First-principles data

formula, space group, theory, result
MgHfPtZn, F-43m, optB86b-vdW, minimum optical phonon frequency ω_min at the Γ point (imaginary modes negative) 97.91 1/cm
GaTaO4, "Cmmm, No. 65", DFT-LDA, conduction-band effective mass 0.59 m₀
TlInSeI6, "I-4, No. 82", DFT (PBEsol), conduction-band effective mass 0.68 m₀
Zn3CdSSe2Te, "P1, No. 1", r2SCAN meta-GGA, cell volume per atom 24.7 Å³ per atom